Calculations on Li2ZnGe (P63/mmc) with r2SCAN yield a real dielectric function ε_1(633 nm) of 17 and an imaginary part of the dielectric function at 633 nm of 5.9.
With r2SCAN, we obtain for Pt2AgIn2 (P4/mbm) a real dielectric function ε_1(633 nm) of -9.7 and an imaginary part of the dielectric function at 633 nm of 20.
Calculations on La5AlTe4 (I4/m) with r2SCAN+rVV10 yield a real dielectric function ε_1(633 nm) of 1.5 and an imaginary part of the dielectric function at 633 nm of 7.7.
With r2SCAN, we obtain for Ba2AlGe2 (Ibam) a real dielectric function ε_1(633 nm) of 8.1 and an imaginary part of the dielectric function at 633 nm of 12.
Calculations on Ba2PtAg (Amm2) with r2SCAN yield a real dielectric function ε_1(633 nm) of -0.23 and an imaginary part of the dielectric function at 633 nm of 11.
With r2SCAN, we obtain for L12 PdAu3 (Pm-3m) a real dielectric function ε_1(633 nm) of -6.3 and an imaginary part of the dielectric function at 633 nm of 14.
With r2SCAN, we obtain for Sr5Ga4 (C2/m) a real dielectric function ε_1(633 nm) of -3.1 and an imaginary part of the dielectric function at 633 nm of 15.
Calculations on Y2RuZn16 (R3m) with r2SCAN yield a real dielectric function ε_1(633 nm) of -7.3 and an imaginary part of the dielectric function at 633 nm of 22.
Calculations on LaIr2GeP (P4/nmm) with r2SCAN yield a real dielectric function ε_1(633 nm) of 0.73 and an imaginary part of the dielectric function at 633 nm of 14.
Calculations on CaMg6Cu6 (Immm) with r2SCAN yield a real dielectric function ε_1(633 nm) of -17 and an imaginary part of the dielectric function at 633 nm of 6.5.
Calculations on Co2Ni2Pt (C2/m) with r2SCAN yield a real dielectric function ε_1(633 nm) of -11 and an imaginary part of the dielectric function at 633 nm of 26.
Calculations on Sc2ZrGaN (P4/mmm) with r2SCAN yield a real dielectric function ε_1(633 nm) of 18 and an imaginary part of the dielectric function at 633 nm of 29.